Simulation summary

crystal & space group & theory & result \\
\hline
orthorhombic NiGe & Pnma & DFT-r2SCAN & interband imaginary permittivity ε″ at 0.5 eV 35; interband imaginary permittivity ε″ at 0.75 eV 23; interband imaginary permittivity ε″ at 1 eV 20; interband imaginary permittivity ε″ at 1.25 eV 23; interband imaginary permittivity ε″ at 1.5 eV 23; interband imaginary permittivity ε″ at 2 eV 23 \\
orthorhombic Ag$_{3}$Sc$_{3}$Zr$_{2}$ & Immm & DFT-r2SCAN & width of the energy range where the principal components of Re ε differ in sign 0.00 eV; average interband ε₂ between 800 and 2500 nm 37 \\